DFT results

Ag substituting for In in ZrIn6 in Fm-3m (1 in 24) was studied in HSE06, where its substitution energy equals -0.5 eV.

Within HSE06, N$_\text{O}$ in monoclinic Rb$_2$BaO$_2$ in C2/m, no. 12 (1 in every 14 substituted) (remark: doubtful: it includes the strain energy of another functional's geometry) is found to have a substitution energy of 4.8 eV.

Within PBEsol, Os$_\text{Ru}$ in cubic Ru$_3$Sn$_7$ in Im-3m, no. 229 (1 in every 12 substituted) is found to have a substitution energy of 0.8 eV.

Within vdW-DF3-opt2, Ge$_\text{Bi}$ in cubic Ba$_3$BiO in Pm-3m, no. 221 (1 in every 8 substituted) (remark: doubtful: it includes the strain energy of another functional's geometry) is found to have a substitution energy of 0.8 eV.

Ge$_\text{Ga}$ (site 2 of 3) in orthorhombic Ga$_6$AlSb$_7$ in Imm2, no. 44 (1 in every 12 substituted) was studied in HSE06 (remark: doubtful), where its substitution energy equals 1.4 eV.

Within r2SCAN+rVV10, I$_\text{Se}$ (5-fold site) in monoclinic CaY$_2$Se$_4$ in P2/m, no. 10 (1 in every 16 substituted) (remark: doubtful: it includes the strain energy of another functional's geometry) is found to have a substitution energy of 1.3 eV.

Within HSE06, Y$_\text{U}$ in cubic U$_3$As$_4$ in I-43d, no. 220 (1 in every 12 substituted) (remark: doubtful: it includes the strain energy of another functional's geometry) is found to have a substitution energy of -1.8 eV.

Within SevenNet-l3i5+D3(BJ) (machine-learned potential), Al$_\text{Sn}$ in orthorhombic BaSnO$_3$ in Imma, no. 74 (1 in every 6 substituted) (remark: doubtful) is found to have a substitution energy of -1.5 eV.

Within PBEsol, Mg$_\text{Si}$ in A15 Cr$_3$Si (1 in every 8 substituted) is found to have a substitution energy of 3.7 eV.

Al$_\text{Zn}$ (site 3 of 4) in orthorhombic MgZn$_2$O$_3$ in Amm2, no. 38 (1 in every 8 substituted) was studied in rVV10, where its substitution energy equals -2.5 eV.

Within r²SCAN, Pt$_\text{Au}$ (next to 8 Au and 4 Cu) in tetragonal Au$_4$Cu in I4/mmm, no. 139 (1 in every 20 substituted) is found to have a substitution energy of -0.2 eV.

Zr$_\text{Y}$ in orthorhombic YCu$_3$Al$_2$ in Cmcm, no. 63 (1 in every 4 substituted) was studied in PET-OMat-S (machine-learned potential), where its substitution energy equals 0.6 eV.

Cu$_\text{Pb}$ in zero-dimensional perovskite Cs$_4$PbBr$_6$ in R-3c, no. 167 (1 in every 4 substituted) was studied in r2SCAN+rVV10 (remark: doubtful: it includes the strain energy of another functional's geometry), where its substitution energy equals 2.5 eV.

Within r2SCAN+rVV10, Ta$_\text{Zn}$ in stannite-type Cu$_2$ZnGeTe$_4$ (1 in every 4 substituted) is found to have a substitution energy of 2.0 eV.

La$_\text{Ba}$ in double perovskite Ba$_2$CaReO$_6$ in Fm-3m, no. 225 (1 in every 8 substituted) was studied in vdW-DF-cx (remark: doubtful: it includes the strain energy of another functional's geometry), where its substitution energy equals 0.1 eV.

Within HSE06, Fe$_\text{Co}$ in tetragonal Ti$_4$Co in I4/m, no. 87 (1 in every 5 substituted) is found to have a substitution energy of 0.5 eV.

O substituting for S (site 4 of 7) in In8SeS7 in Pm (1 in 14) was studied in r2SCAN+D3(BJ)-ATM, where its substitution energy equals -1.0 eV.

Hg$_\text{Al}$ in hexagonal Nb$_4$AlC$_2$P in P-6m2, no. 187 (1 in every 4 substituted) was studied in LDA (remark: doubtful: it includes the strain energy of another functional's geometry), where its substitution energy equals 0.5 eV.

Within r2SCAN+rVV10, La$_\text{Ba}$ (site 2 of 2) in monoclinic Ba$_2$MnO$_3$ in C2/c, no. 15 (1 in every 8 substituted) (remark: not the ground state; doubtful: it includes the strain energy of another functional's geometry) is found to have a substitution energy of -0.3 eV.

Sc$_\text{Ba}$ (site 3 of 3) in hexagonal perovskite Ba$_5$Nb$_4$O$_{15}$ (1 in every 5 substituted) was studied in r²SCAN, where its substitution energy equals 0.7 eV.

Pt$_\text{Mg}$ in chalcopyrite MgGeP$_2$ (1 in every 8 substituted) was studied in r2SCAN-L, where its substitution energy equals 1.4 eV.

Within MACE-MPA-0 (machine-learned potential), Ti$_\text{Zr}$ in orthorhombic ZrCuGe in Pnma, no. 62 (1 in every 8 substituted) is found to have a substitution energy of 0.6 eV.

Within PBEsol+D3(BJ), Cs$_\text{K}$ (next to 6 Bi and 8 K) in rhombohedral K$_5$AuBi$_2$ in R-3m, no. 166 (1 in every 20 substituted) (remark: doubtful: it includes the strain energy of another functional's geometry) is found to have a substitution energy of -0.1 eV.

Within PBEsol, Si$_\text{In}$ (site 2 of 2) in tetragonal Ti$_{12}$AgIn$_3$ in P4/mmm, no. 123 (1 in every 6 substituted) is found to have a substitution energy of -1.3 eV.

H$_\text{F}$ in a sheet of UO$_2$F$_2$ (1 in every 14 substituted) was studied in PBEsol, where its substitution energy equals 4.3 eV.

Ge$_\text{Sn}$ in berndtite (SnS$_2$) in P-3m1, no. 164 (1 in every 9 substituted) was studied in optB88-vdW (remark: doubtful: it includes the strain energy of another functional's geometry), where its substitution energy equals 0.8 eV.

Fe$_\text{V}$ (4-fold site) in orthorhombic V$_3$C$_2$ in Cmcm, no. 63 (1 in every 18 substituted) was studied in r²SCAN, where its substitution energy equals 2.0 eV.

W substituting for Ge (site 2 of 2) in GeS2 in Fdd2 (1 in 12) was studied in LDA (remark: doubtful: it includes the strain energy of another functional's geometry), where its substitution energy equals 0.5 eV.

Within MACE-MPA-0 (machine-learned potential), Ti$_\text{Np}$ in fcc NpH$_2$ (1 in every 8 substituted) (remark: not the ground state) is found to have a substitution energy of -0.5 eV.

P$_\text{Si}$ (site 1 of 2) in keatite (SiO$_2$) (1 in every 12 substituted) was studied in HSE06 (remark: doubtful: it includes the strain energy of another functional's geometry), where its substitution energy equals 6.3 eV.

Fe$_\text{Ge}$ in tetragonal Zr$_3$GeO$_8$ in I-42m, no. 121 (1 in every 4 substituted) was studied in AM05 (remark: doubtful: it includes the strain energy of another functional's geometry), where its substitution energy equals 2.3 eV.

Si substituting for P in Ga6N3P2As in C222 (1 in 4) was studied in r²SCAN, where its substitution energy equals 2.4 eV.